1. NbMo4SSe9, neutral Nb-on-Mo antisite (next to 6 Se) in a sheet, 30-atom cell: vdW-DF-C09 electronic density of states near the Fermi level (within about 0.4 eV) 0.484 states/eV per atom
2. Mg-Y-Ir-Zn compound MgY<sub>3</sub>Ir<sub>3</sub>Zn<sub>2</sub> (space group Amm2, orthorhombic), (0 1 0) surface, 12.2 Å film: DFT-HSE06 (remark: doubtful: it includes the strain energy of another functional's geometry) surface energy σ 1.41 J/m²
3. SrI<sub>2</sub> (strontium iodide) (space group Pbca, orthorhombic), (0 1 0) surface, 7.6 Å film: DFT-HSE06 surface energy σ 0.12 J/m²
4. Hf-Zr-Zn compound HfZr<sub>2</sub>Zn<sub>3</sub> (space group P4/mmm, tetragonal), (1 1 0) surface, 4.6 Å film: DFT-PBEsol surface energy σ 1.93 J/m²
5. CsMnBr<sub>3</sub> (cesium manganese bromide) (space group P6<sub>3</sub>/mmc, hexagonal): r2SCAN+rVV10 (remark: not the ground state) enthalpy of formation -1.82 eV per atom
6. Zr-Ag-Al compound ZrAgAl (space group I4mm, tetragonal): DFT (LDA) electronic density of states near the Fermi level (within about 0.2 eV) 0.494 states/eV per atom, average Fermi velocity 4.355 10⁵ m/s
7. Mg<sub>2</sub>RhNiSb<sub>2</sub> (magnesium rhodium nickel antimonide) (space group Ibam, orthorhombic), (0 1 0) surface, 18.6 Å film: DFT-r2SCAN E<sub>vac</sub> − E<sub>F</sub> 3.84 eV
8. Ba<sub>2</sub>CuO<sub>3</sub> (barium copper oxide) (space group Immm, orthorhombic): BEEF-vdW electronic density of states near the Fermi level (within about 0.4 eV) 0.132 states/eV per atom